Simulation summary

bare Ru(0001) slab, reaction [C2H5S]* + HfCl4 → Cl* + [C2H5S]HfCl3 at a full inhibitor layer of ethanethiol (bound by EtSH → C2H5S* + ½ H2; 6.3 per nm²), 1.57 nm² cell | r2SCAN+rVV10 (remark: not checked against measurements; from a constrained structure, not a true saddle) | apparent activation energy relative to the separated reactants 1.24 eV | barrier height measured from the adsorbed state 1.65 eV
bare W(110) slab, reaction Hf(NMe2)4 → Hf(NMe2)3* + NMe2* (Hf(NMe2)4 = tetrakis(dimethylamido)hafnium) at a full inhibitor layer of acetylacetone (enol) (bound by Hacac → C5H7O2* + ½ H2; 2.7 per nm²), 1.48 nm² cell | r2SCAN+rVV10 (remark: not checked against measurements; an unconfirmed saddle; the inhibitors move aside, over an unknown barrier) | apparent activation energy relative to the separated reactants 1.17 eV | barrier height measured from the adsorbed state 1.96 eV | ΔE_TS = E_TS(with inhibitor) − E_TS(without inhibitor), best site on each surface 4.76 eV
amorphous SiO2 surface bearing 4.1 OH groups per nm², reaction [C6H4N3]* + Ru(EtCp)2 → EtCp* + [C6H4N3]Ru(EtCp) (Ru(EtCp)2 = bis(ethylcyclopentadienyl)ruthenium) at a full inhibitor layer of benzotriazole (bound by benzotriazole + OH* → C6H4N3* + H2O; 2.1 per nm²), 1.45 nm² cell | ωB97M-V//r2SCAN+rVV10 (remark: not checked against measurements; a higher saddle may lie on the way; from a constrained structure, not a true saddle; one patch of a glass that a learned potential made; the slab has a lower form) | apparent activation energy relative to the separated reactants 3.46 eV | barrier height measured from the adsorbed state 4.66 eV
amorphous Al2O3 with 7.2 OH per nm², reaction PH3 → PH2* + H* (with the H going to the surface's O), 1.11 nm² cell | r2SCAN+rVV10 (remark: this method missed its lab check on barriers; one patch of a glass that a learned potential made; other bonds change too; the slab has a lower form) | apparent activation energy relative to the separated reactants 0.82 eV
bare TiN(100), reaction Ru(EtCp)(dmpd) → Ru(EtCp)* + dmpd* (Ru(EtCp)(dmpd) = (2,4-dimethylpentadienyl)(ethylcyclopentadienyl)ruthenium) at a full inhibitor layer of butanethiol (bound by BuSH → C4H9S* + ½ H2; 5.6 per nm²), less one molecule per cell,, 1.78 nm² cell | rev-vdW-DF2//r2SCAN+rVV10 (remark: not checked against measurements; from a constrained structure, not a true saddle; the inhibitors move aside, over an unknown barrier; the reference layer relaxed to a lower form) | apparent activation energy relative to the separated reactants 8.22 eV | ΔE_TS = E_TS(with inhibitor) − E_TS(without inhibitor), best site on each surface 7.85 eV
amorphous HfO2, reaction Hf-O + NH3 → Hf-NH2 + H-O of one molecule with one Hf-O bond, at one 3.55 Å bond picked for a low transition state, with the attacked Hf bonded to 6 O, and the leaving O to 3 Hf at angles of 85°, 95° and 126° to the bond | rev-vdW-DF2 on r2SCAN+rVV10 geometries (remark: barely checked against measurements; a learned potential made the glass; other bonds change too; probably about 0.2 eV too low, to judge by coupled cluster on molecules; the search is unsure in glasses with a metal; the attacked bond doesn't fully break; counted from a lower form of the glass) | ΔE‡ (relative to the separated gas molecule and glass) 0.77 eV
amorphous Si3N4 with 4.3×10¹⁴ cm⁻² NH2 and 4.3×10¹⁴ cm⁻² NH, reaction Mo(CO)6 → Mo(CO)5* + CO at a full inhibitor layer of butyltrihydroxysilane (bound by Si(nBu)(OH)3 + NH2* → SiC4H11O3* + NH3; 3.4 per nm²), 1.16 nm² cell | ωB97M-V//r2SCAN+rVV10 (remark: not checked against measurements; from a constrained structure, not a true saddle; its edge-sharing tetrahedra may be unusually reactive; one patch of a glass that a learned potential made; the slab has a lower form) | apparent activation energy relative to the separated reactants 3.60 eV | barrier height measured from the adsorbed state 4.16 eV | ΔE_TS = E_TS(with inhibitor) − E_TS(without inhibitor), best site on each surface 3.03 eV